Nb3Ru (Immm, No. 71); HSEsol+SOC; N(E) within ~0.2 eV of EF: 0.450 states/eV per atom; average Fermi velocity: 6.429 10⁵ m/s